Simulation summary

| Formula | Space group | Case | Functional | Remark | Specific surface energy [J m⁻²] | expt. |
|---|---|---|---|---|---|---|
| cubic diamond (C) | - | (331) face | r2SCAN+rVV10 | - | 5.58 | C (diamond, Fd-3m): surface energy 5 J/m² (freshly cleaved, rounded value) |
| C7H2N2S2F3 | P-1 | (101) face | r2SCAN+rVV10 | - | 0.13 | - |
| CdP2 | Pna2_1 | (011) face | r2SCAN+rVV10 | may be polar | 0.80 | - |
| In2Te2Se | Cc | (021) surface | r2SCAN+rVV10 | - | 0.49 | - |
| Co5Fe3 | Cmmm | (010) face | r²SCAN | - | 2.54 | - |
| CdAlSbTe | R3m | (0001) surface | r²SCAN | - | 0.17 | - |
| ordered CdGeAs1.5P0.5 | C2 | (201) face | r²SCAN | - | 0.65 | - |
| HgCd2SeS2 | Cmc21 | (100) surface | r2SCAN+rVV10 | - | 0.39 | - |
| RuNdBa2O6 | C2/m | (100) face | r²SCAN | - | 1.02 | - |
| Hg4SiS6 | Cc | (100) surface | r²SCAN | perhaps lowered by a distortion | 0.31 | - |
| AlFe | P4/mmm | (001) face | r²SCAN | - | 2.54 | - |
| InMg2 | P-62m | (10-11) face | r²SCAN | - | 0.61 | - |
| Co11Tc4Ge5 | R-3m | (10-11) face | r²SCAN | - | 2.08 | - |
| ordered MgSe0.5S0.5 | P-4m2 | (113) face | r²SCAN | - | 0.76 | - |
| CuSmP2 | I4/mmm | (112) face | r²SCAN | perhaps lowered by a distortion | 1.02 | - |
| In2RhNd | Cmcm | (130) face | r²SCAN | - | 0.98 | - |
| Ba5OS4 | I4 | (130) face | r²SCAN | - | 0.33 | - |
| wurtzite GaP | P6_3mc | (10-10) face | r²SCAN | - | 0.78 | GaP (zinc-blende, F-43m): surface energy 1.9 J/m² ((110) face) |
| InAgTeSe | I2_12_12_1 | (110) face | r2SCAN+rVV10 | - | 0.41 | - |
| Mg2Tb Laves phase | - | (10-13) face | r²SCAN | - | 0.99 | - |
| fluorite-type ScH2 | Fm-3m | (111) surface | r²SCAN | - | 0.89 | - |
| GaNb3Si | Cmmm | (210) face | r²SCAN | - | 2.49 | - |
| ordered Cd0.8Zn0.2Se | Cmc2_1 | (100) face | r2SCAN+rVV10 | - | 0.44 | - |
| Mn3Nb3C | Fd-3m | (100) face | GGA-PBEsol | - | 3.37 | - |
| ordered BaHf0.5Ti0.5O3 | P4mm | (001) face | r²SCAN | may be polar | 1.30 | - |
| AlHo4Se2 | Cmcm | (012) face | r2SCAN+rVV10 | - | 1.11 | - |
| VZn2O4 | P4_122 | (001) face | r²SCAN | - | 0.99 | - |
| NaMg4As3 | P4/mmm | (001) surface | r²SCAN | may be polar | 0.62 | - |
| MoZrN2 | P4/mmm | (001) face | r²SCAN | perhaps lowered by a distortion | 1.50 | - |
| TaFePd6 | P4/mmm | (001) surface | r²SCAN | - | 1.67 | - |
| MnZnMg6O8 | P4/mmm | (201) face | r2SCAN+U | - | 1.29 | - |
| P4Se5 | Pna21 | (111) surface | r2SCAN+D4 | - | 0.16 | - |